DFT results

trigonal W₂Mo₂S₃Se₅ [P3m1, No. 156], -2% biaxial strain in the (0001) plane / PBE+D3(BJ) / strain normal to the (0001) plane 0.752 %
Cu2ZnSnO4 [P4mm], at 1 GPa / r2SCAN+D3(BJ) / volume 13 Å³ per atom